{"formula": "La2Pd4GaGe3", "sg": "#99", "case": "(103) slab", "xc": "r2SCAN", "remark": "on the second side of (103), S next to La, H to Ga, La and Pd", "r2SCAN final-state (FS) energy of H2S split into neighbouring adsorbates [eV]": -1.70}
{"formula": "Pd2CdIn2", "sg": "#164", "case": "(11-20) slab", "xc": "r2SCAN", "remark": "on (11−20), S next to Cd and In, H to Pd", "r2SCAN final-state (FS) energy of H2S split into neighbouring adsorbates [eV]": -0.84}
{"formula": "Sc4Ni3Ru", "sg": "#123", "case": "(110) slab", "xc": "r2SCAN", "remark": "on (110), S next to Ru and Sc, H to Ni and Sc", "r2SCAN final-state (FS) energy of H2S split into neighbouring adsorbates [eV]": -3.13}
{"formula": "Mn3Pd7", "sg": "#65", "case": "(511) slab", "xc": "r2SCAN", "remark": "on (511), S next to Mn and Pd, H to Pd", "r2SCAN final-state (FS) energy of H2S split into neighbouring adsorbates [eV]": -1.51}